Calculated properties

Crystal; Symmetry; Case; Theory; Remark; Result
cubic Mo (molybdenum); Im-3m; Si_Mo + O_i defect complex, supercell, N_sites = 108; r2SCAN meta-GGA; "not checked against measurements; the interaction reaches far, so further shells and periodic images may matter"; binding energy Eb in the most energetically favorable arrangement identified (positive values indicate attraction) 0.871 eV
the gas-phase dissociative electron attachment e⁻ + Se(NEtMe)2 → Se(NEtMe)⁻ + NEtMe; -; -; r²SCAN-D4//ωB97X-D3(BJ); not checked against measurements; thermochemical onset at 0 K 0.12 eV
rhombohedral Pb2ZrTiO6 (PZT 50/50); R3m; rhenium-on-zirconium substitution, using elemental reference phases for the atomic chemical potentials; r²SCAN with HSE06 band edges; not checked against measurements; "formation energy (EF = Eg/2) 6.08 eV; thermodynamically stable charge state at EF = E_VBM + Eg/2 2 e"
H-covered Si0.5Ge0.5(100) surface (2×1, 1 H on each dimer atom); -; etch step (*Si)2(*SiH)GeH → the surface without it + GeH2(g) (GeH2 leaving, with its neighbour's H), at the Ge that starts bonded to H at 1.54, Si at 2.40, Si at 2.41 and Si at 2.44 Å, whose 2.41 Å bond breaks, whose 2.40 Å bond breaks, whose 2.44 Å bond breaks, 1.22 nm² cell; rev-vdW-DF2//r²SCAN+rVV10; "r2SCAN+rVV10 missed its lab check on barriers; for the first to leave a perfect terrace; one random arrangement of the alloy; other bonds change too; the products lie above the transition state; the saddle covers only part of the step"; effective activation energy Ea,eff (largest rise from any state to any subsequent state, desorption included) 4.95 eV
regular O atom near the interface of SiO2 on 4H-SiC(1-100); -; 1.2 Å into the amorphous SiO2 from interface 2, total charge +1, reaction: H in a bond of the channel → H on the interface's O; r²SCAN + harmonic transition-state theory; "one path at one site in one model; only H's modes are counted; no tunnelling; not checked against measurements"; "forward H/D kinetic isotope effect at 125 °C 3.0; forward H/D kinetic isotope effect at 400 °C 2.0; reverse H/D kinetic isotope effect at 125 °C 3.2; reverse H/D kinetic isotope effect at 400 °C 2.0"
PtAl; P213; free-standing 1.22 nm thick (100) film, 10 atomic layers, both faces Al/Pt-terminated and cut 0.92 Å above the next Al/Pt layer, with 4.2 Cl atoms/nm² adsorbed in an ordered layer on the top face; r2SCAN meta-GGA; -; "adsorbate height h_Cl measured from the film's topmost atom 1.93 Å; shortest Cl(ads)–Al interatomic distance 2.20 Å"
Si monovacancy near the interface between Si3N4 and Si(001); -; 3.8 Å into the Si from interface 1, Si coordination 4; HSE06 hybrid DFT; "one site in one model; the defect moves or rebonds away from this site; includes a wider rearrangement of the stack; the carrier is trapped on other atoms nearby; not converged with the cell's size; this method missed its lab check"; effective correlation energy U for defect charge q = +1 -0.12 eV
vacancy-compensated Ba-doped Hf0.5Zr0.5O2 in the antipolar Pbca structure, 6.25% Ba on cation sites, 3.12% V_O on O sites; -; Hf15Zr15Ba2O62 SQS supercell, one configuration, matched to the polar phase's (111) plane at 0% biaxial strain, own lowest-energy orientation; DFT (PBEsol); not checked against measurements; "pseudocubic lattice parameter, shortest axis 5.010 Å; bpc (apc ≤ bpc ≤ cpc) 5.126 Å; largest of the three pseudocubic cell lengths 5.286 Å"
gaseous CHF2CN; -; name: difluoroacetonitrile; G0W0@ωB97X-D3(BJ)//ωB97X-D3(BJ); not checked against measurements; "binding energy of occupied level 6, counted from the highest, with levels of like energy grouped 20.2 eV; binding energy of occupied level 7, counted from the highest, with levels of like energy grouped 20.5 eV; binding energy of occupied level 8, counted from the highest, with levels of like energy grouped 21.2 eV; binding energy of occupied level 9, counted from the highest, with levels of like energy grouped 25.6 eV; binding energy of occupied level 10, counted from the highest, with levels of like energy grouped 29.4 eV; binding energy of occupied level 11, counted from the highest, with levels of like energy grouped 38.7 eV"
bcc iron; -; substitutional yttrium; RPBE; -; "local moment of the impurity atom -0.2 Bohr magnetons; difference in total spin moment between the defective and perfect supercells, M(defect) − M(perfect) -2.6 Bohr magnetons"
the reaction AlH* → Al* + H* on Al/Ru-terminated RuAl(110); -; -; rev-vdW-DF2; this method missed its lab check; intrinsic activation energy of the surface step, from the adsorbed reactant 0.02 eV
aqueous SiF2-NH in the ring SiF2NH(SiH2NH); -; starting structure, before any attack on the bond at the dash; ωB97M-V/SMD//B3LYP-D4; -; "Wiberg index of the scissile Si–N bond to the leaving group 0.81; net atomic charge of the silicon centre from intrinsic atomic orbitals 1.96 e; IAO atomic charge on the departing N atom -1.22 e; HOMO eigenvalue -9.941 eV; LUMO level (possibly a diffuse orbital) 0.866 eV"
an O vacancy holding one H in amorphous In-Ga-Sn-Zn oxide (In:Ga:Sn:Zn = 2:1:1:2); -; -; DD-PBE0; "a learned potential made the glass; not checked against measurements"; "standard deviation over sites of the reaction energy per H for filling the vacancy from H2 gas, charge state 0 empty and +1 filled, Fermi level at the CBM 0.31 eV; standard deviation over sites of the reaction energy per H for filling the vacancy from H2 gas, charge state +2 empty and +1 filled, Fermi level at the CBM 0.53 eV"
aqueous equilibrium [Mn(SO4)(H2O)5] + SO4²⁻ ⇌ [Mn(SO4)2(H2O)4]²⁻ + H2O; -; ligand, in any protonation state: sulfate; r²SCAN-D4/SMD//B3LYP-D4 with no outer waters; "the same calculation in ωB97M-V/SMD missed its lab check; the method's mean absolute error on like measurements is 10.1 log units"; lg K for complex formation at 25 °C 8.4
hexagonal MoC (molybdenum monocarbide); P-6m2; one F atom captured by the Mo monovacancy, F in a Mo vacancy surrounded by 5 Mo and 4 C, C host atoms displaced from ideal sites, vacancy creation included, F supplied by HF decomposition to H2, removed Mo to pure Mo; r2SCAN meta-GGA; not checked against measurements; "solution energy E_sol excluding zero-point energy 6.84 eV; heat of solution with zero-point correction 6.79 eV"
trigonal Ta2N (ditantalum nitride); P-3m1; free-standing (0001) nanofilm (thickness 2.94 nm), 18 atomic layers, Ta termination top and bottom, bulk-truncated d12(Ta–N) = 1.26 Å; RPBE on rescaled r²SCAN geometries; not checked against measurements; "excess energy with respect to bulk at 0 K 0.162 eV per atom; surface excess energy based on nominal area at 0 K 2.80 J m-2"
amorphous InGaZnO_x (In/Ga/Zn molar ratio 1/4/1); -; O atom (neighbours Ga at 1.91 Å (which has 5 O), In at 2.06 Å (5 O), In at 2.16 Å (6 O)), pristine structure from quench run 3, 1 eV line broadening, absolute energy scale set by the measured peak of ZnO; r²SCAN with a full core hole; "not checked against measurements; a learned potential made the glass"; "X-ray absorption cross-section σ at O K-edge peak 1 of 2 0.88 Mb; cross section at the 2nd of 2 maxima in the O K-edge NEXAFS 0.91 Mb"
zircon-type ZrSiO4; -; rhenium-on-zirconium substitution; G0W0 from r²SCAN + r²SCAN relaxation energies; "spin-orbit coupling matters here, and is left out; less sure for a partly filled d or f shell; the host's gap may be too narrow; not converged with the cell's size; not checked against measurements"; (3+/2+) CTL above the VBM 1.14 eV
HfF4(100); -; "ligand transfer F* + AlCl(CH3)2 → CH3* + AlFCl(CH3), which hands CH3 to a top Hf atom (originally bonded to 6 F; already with 2 CH3 in place of as many F), 1.52 nm² cell"; transition-state theory on RPBE//r²SCAN+rVV10; "r2SCAN+rVV10 missed its lab check on barriers; a lower path may exist; the barrier may be largely the molecule's release from another site"; "log10 of the reaction rate per free site (s⁻¹) from the gas at 1 Torr and 250 °C -24.1; log10 of the reaction rate per free site (s⁻¹) from the gas at 1 Torr and 350 °C -20.5"
cubic Ir (iridium); Fm-3m; decohesion at a (111) layer of vanadium atoms substituting for iridium, V areal density 3.91 nm⁻², i.e. 1 per 4 in-plane primitive cells, uncharged cell, interlayer spacing 2.22 Å at the cut; RPBE on rescaled r²SCAN geometries; "not checked against measurements; may be of another magnetic state"; "change in work of separation per V solute atom vs. the undoped crystal, without surface relaxation 0.69 eV; peak cohesive stress in unrelaxed cleavage, approximated by the stress at r2SCAN's peak-stress opening 39.0 GPa; relative change in peak traction compared with the pure crystal, estimated at the r2SCAN peak opening 4.5 %"
cubic Si (silicon); Fd-3m; substitutional Fe on the Si site at a perfect 60° dislocation, Burgers vector 1/2⟨110⟩, line along ⟨110⟩, glide plane (111), core structure: glide set, with a 5/7 ring and its core atoms paired along the line, one defect per 15.4 Å of line; HSE06 on r²SCAN geometries; the same calculation in r2SCAN missed its lab check; "dislocation binding energy for a Fermi level 0.23 eV above the valence band maximum, positive if attractive 1.61 eV; dislocation binding energy for a Fermi level 0.73 eV above the valence band maximum, positive if attractive 1.28 eV"
hexagonal lanthana; P-3m1; germanium–germanium defect pair (Ge_La–Ge_La), charge -1, spin 1/2, about C1 symmetry, nucleus: O with 1 Ge at 1.78 Å and 2 La at 2.42 to 2.59 Å, 1.78 Å from the atom with the most spin; HSE06 hybrid DFT; this charge is never the stable one; "isotropic part of the ¹⁷O hyperfine tensor -43.3 MHz; A_dip(¹⁷O) (A∥ = A_iso + 2A_dip) -18.3 MHz; ¹⁷O nuclear quadrupole coupling e²Qq/h -5.38 MHz; η 0.20; spin density integrated over the atom's Voronoi cell 0.106 electrons; spin-up minus spin-down s occupation in the atom's PAW sphere 0.006 electrons"
bixbyite dysprosia; -; rhenium-on-dysprosium substitution, substitutional 8a site bonded to 6 O, mean bond length at the site 2.28 Å, atoms exchanged with the pure elemental phases; r²SCAN with HSE06 band edges; "the guest's 4f shell is frozen; not checked against measurements"; "formation energy (EF = Eg/2) 6.49 eV; thermodynamically stable charge state at EF = E_VBM + Eg/2 1 e"
SiH2I2* → SiHI2* + H* step on Ni-terminated δ-Ni2Si(100), indexed with b < a < c, at an Si precoverage of 13.4 nm⁻²; -; simulation cell of 1.05 nm² in the surface plane; optB88-vdW//rev-vdW-DF2; "the same calculation in rev-vdW-DF2 missed its lab check on clean surfaces' barriers; the surface itself rearranges"; "intrinsic activation energy of the surface step, from the adsorbed reactant 0.53 eV; activation barrier for the back reaction starting from separately adsorbed products 1.85 eV; ETS − E(gas-phase reactant) -0.21 eV"